Simulation summary

Calculations on the reaction O-H* + Hf(NMe2)4 → O-Hf(NMe2)3* + HNMe2 (Hf(NMe2)4 = tetrakis(dimethylamido)hafnium) at a full inhibitor layer of (dimethylamino)dimethyl(3,3,3-trifluoropropyl)silane (bound by SiMe2(C2H4CF3)(NMe2) + H* → SiC5H10F3* + C2H7N; 1.7 per nm²) on amorphous HfO2 with 6.7 OH per nm² (1.19 nm² cell) with optB88-vdW//r2SCAN+rVV10 (remark: not checked against measurements; a surface atom is drawn up, over an unknown barrier; one patch of a glass that a learned potential made; the top may be a constrained point on the way into the layer) yield an apparent activation energy relative to the separated reactants of -0.12 eV and an inhibitor-induced shift in transition-state energy (inhibited minus uninhibited surface, each at its best site) of 1.89 eV.